Simulation summary

Task: estimate the r2SCAN on HSE06 geometries result for Ir on Si's site in alpha-quartz SiO2 (space group P3221) (charge +2, spin 1/2, about C2 symmetry, nucleus: O with 2 Si at 1.59 to 1.64 Å, 3.47 Å from the atom with the most spin, mean of 2 alike).
Answer: ¹⁷O quadrupolar coupling constant CQ -4.97 MHz and net spin within the atom's Voronoi cell 0.005 electrons

Q: What does r2SCAN on HSE06 geometries give for S substituting for O in m-hafnium oxide (charge +1, spin 1/2, on the O site with 3 Hf at a mean 2.08 Å, about C1 symmetry, nucleus: O with 4 Hf at 2.13 to 2.29 Å, 2.92 Å from the atom with the most spin) (remark: this charge is never the stable one)?
A: The ¹⁷O quadrupolar coupling constant CQ is -0.86 MHz and the net spin within the atom's Voronoi cell is 0.016 electrons.

Q: What does r2SCAN on HSE06 geometries give for a pair made of F substituting for O and a H interstitial in α-alumina (space group R-3c) (charge +1, spin 1/2, about C1 symmetry, nucleus: O with 4 Al at 1.86 to 1.99 Å and 1 H at 1.99 Å, 1.99 Å from the atom with the most spin) (remark: this charge is never the stable one)?
A: The ¹⁷O quadrupolar coupling constant CQ is 2.26 MHz and the net spin within the atom's Voronoi cell is 0.072 electrons.